DFT results

## a-InGaZnO4 containing one V_O (cooling rate = 3 K/ps), 168-atom supercell, sample 2
HSE06 (relaxed in HSE06) + transition-state theory with r2SCAN prefactors results
remark: a learned potential made the glass; not checked against measurements; corrected for the glass's own relaxation
log10 of the defect diffusion coefficient in cm²/s for charge state +2 at 100 °C: -20.3
log10 of the defect diffusion coefficient in cm²/s for charge state +2 at 200 °C: -15.9
log10 of the defect diffusion coefficient in cm²/s for charge state +2 at 300 °C: -13.0
log10 of the defect diffusion coefficient in cm²/s for charge state +2 at 400 °C: -11.0